Simulation summary

With r²SCAN+rVV10, we obtain for the band of the Si-O stretch of OH bonded to Si (mixed with the motion of the slab's own bonds; bend of OH bonded to Si; 5 modes per cell) at the reacting site before the step Ta-O-H* + HfCl4 → Ta-O-HfCl3* + HCl (earlier: TaCl5 binds at O-H and loses Cl as HCl, then H2O replaces the grafted group's Cl with OH, releasing HCl (four times)) on α-cristobalite SiO2(101) with 4.9 single silanols per nm² (1.6 nm² cell) a mean length of the bonds involved in the stretch of 1.625 Å, an interatomic force constant along the bond axis, from the Cartesian Hessian of 26.9 eV/Å² and a contrib. of named motion to band of 64 %.